Calculated properties

With HSE06-D3(BJ)//r2SCAN+rVV10, we obtain for the ligand transfer F* + SiHCl3 → Cl* + SiHFCl2, which hands Cl to a top Zn atom (originally bonded to 4 F and 1 O) on fluorine-passivated wurtzite ZnO(10-10) with 11.9 fluorine atoms per nm² (cell area 1.34 nm²) (remark: not checked against measurements; the ligand ends on another atom; the surface is metastable, as it has a lower form) a net reaction energy including product desorption, relative to the separated reactants of -1.11 eV.
With RPBE//rev-vdW-DF2, we obtain for the reaction Hf(MeCp)(NH3)* → Hf(MeCp)* + NH3* on Hf/N-terminated HfN(100) (remark: this method puts whole depositions too far uphill) a reaction energy E_rxn, non-interacting separate adsorbates of -0.59 eV.